DFT results

formula & space group & system & method & remark & result \\
\hline
monoclinic AlNbO4 & C2/m & +1% biaxial strain in the (001) plane & DFT-LDA & - & calculated min. direct gap 3.665 eV \\
AgZn₂GaSe₄ & I4̄2m & under uniaxial strain of -1.2% in the [110] direction & PET-OMat-S+D3(BJ) (machine-learned potential) & without LO-TO splitting & maximum zone-center phonon frequency (no LO-TO splitting) 250 cm^-1 \\
KInMoWO₈ & P3m1 & - & PET-OMat-S (machine-learned potential) & - & Voigt–Reuss–Hill shear modulus 17.22 GPa; E_Hill 43.54 GPa; max. Γ phonon freq. (computed cell) 947.9 cm^-1; E_mix (ref. KInMo₂O₈ and KInW₂O₈, both P3̄m1) 0.570 meV per atom; VRH Poisson's ratio 0.264; speed of sound (longitudinal, polycrystalline) 3.615 km s⁻¹ \\
TiNi2Al & P63/mmc & - & DFT (PBEsol) & - & bulk modulus K 171 GPa \\
MgAgPdZn & F4̄3m & - & MACE-MPA-0 (machine-learned potential) & - & bulk modulus K 86 GPa \\
Cd2Sn2P3Sb & C2 & - & r2SCAN meta-GGA & - & average volume per atom 27.6 Å^3/atom \\
Pb₃SnS₄ & R3̄m & (0001) biaxial strain, ε = -1.2% & r2SCAN meta-GGA & - & perpendicular strain ε⊥ along the (0001) normal 1.227 % \\
Zr₄CuGa & I422 & - & DFT (PBEsol) & - & formation energy from the elements -0.32 eV/atom \\
TiRuAl & Cmcm & - & AM05 & - & average volume per atom 14.9 Å^3/atom \\
RhPdAs & F-43m & on the lattice of RhNiAs & DFT (PBEsol) & - & density of states N(E) averaged over approximately EF ± 0.2 eV 0.519 states/eV per atom; average band velocity magnitude at EF 4.621 10⁵ m/s; direction-averaged ωp 5.536 eV; ρ0λ averaged over transport directions 11.85 10⁻¹⁶ Ω m² \\
Ti₂ZrS₄Se₂ & P3m1 & (0001) biaxial strain, ε = -0.5% & HSE06+D3(BJ) & doubtful & calculated min. direct gap 0.631 eV \\
KRb₃SeTe & R3m & - & DFT (PBEsol) & - & formation energy from the elements -1.01 eV/atom \\
SrCdSbH & P3m1 & - & MACE-MPA-0 (machine-learned potential) & - & average volume per atom 24.1 Å^3/atom \\
Mg2LaTaO6 & R-3 & - & AM05 & - & average volume per atom 12.8 Å^3/atom \\
LaGa₄ & I4/mmm & - & HSE06 hybrid DFT & - & average volume per atom 20.6 Å^3/atom \\
As₄SeS & P1̄ & - & rVV10 & - & average volume per atom 26.3 Å^3/atom \\
Mg₂Pd₂Sn & Immm & - & BEEF-vdW & without LO-TO splitting & maximum zone-center phonon frequency (no LO-TO splitting) 295 cm^-1 \\
AuAlSe2 & R-3m & on the lattice of AuAlS2 & HSE03+SOC & - & calculated min. direct gap 2.519 eV \\
HfPt₂Zn & P4/mmm & - & DFT-LDA & - & formation energy from the elements -0.75 eV/atom \\
CsRb₄F₅ & C2/m & - & HSE06+BSE & - & EB of the lowest-lying direct exciton 1.234 eV; energy of the first bright exciton 6.408 eV; n at 589 nm including e–h interaction 1.506 \\
Ca2Ir2ZnSi & P4mm & - & revTPSS & - & average volume per atom 20.2 Å^3/atom \\
MgHg₃S₂Te₂ & R3m & (0001) biaxial strain, ε = -1% & DFT (PBEsol) & - & energy relative to the unstrained structure 1.431 meV per atom; mean in-plane stress (negative in compression) -0.783 GPa \\
Ti3InN & Pm-3m & - & r2SCAN meta-GGA & - & average volume per atom 14.6 Å^3/atom \\
CaAl₂Te₄ & Cccm & - & DFT (PBEsol) & - & me* 0.28 m0 \\
Mn₂Pt₃Cu & P4/mmm & - & DFT-LDA & - & magnetization M 0.00 μB/atom \\
TaPt2 & Cmcm & +1.5% shear strain between [001] and [100] & PET-MAD-S 1.6 (machine-learned potential) & - & energy relative to the unstrained structure 1.228 meV per atom; shear stress component 1.595 GPa \\
Sc4Se4TeS & C2/m & - & SevenNet-0 (machine-learned potential) & - & Voigt–Reuss–Hill shear modulus 22.90 GPa; E_Hill 57.61 GPa; max. Γ phonon freq. (computed cell) 243.9 cm^-1; E_mix (ref. Sc₂Se₂Te and Sc₂Se₂S, both Immm) 20.52 meV per atom; VRH Poisson's ratio 0.258; speed of sound (longitudinal, polycrystalline) 4.044 km s⁻¹ \\
Cd₃Zn₂Se₂Te₃ & R3m & (0001) biaxial strain, ε = +0.75% & r2SCAN meta-GGA & - & energy relative to the unstrained structure 0.927 meV per atom; mean in-plane stress (negative in compression) 0.652 GPa \\
Ru₃Si & P4/mmm & - & HSE06 hybrid DFT & - & density of states N(E) averaged over approximately EF ± 0.2 eV 0.379 states/eV per atom; average band velocity magnitude at EF 6.502 10⁵ m/s \\
BeZnS2 & R3m & +0.8% biaxial strain in the (0001) plane & PBEsol+D3 & - & calculated band gap 2.82 eV \\
RuCoNiAl₃ & P4mm & (001) biaxial strain, ε = +1% & r2SCAN meta-GGA & doubtful & intraband plasma frequency ωp (E ∥ c) 3.475 eV \\
Ag2TlBiCl6 & R3 & +3% biaxial strain in the (0001) plane & DFT (PBEsol) & - & lowest ω_opt(Γ) (< 0 if imaginary) 32.64 cm^-1; average electronic part of the relative permittivity 4.506; static refractive index n(0) averaged over directions 2.123; signed birefringence (nε − nω) -0.100 \\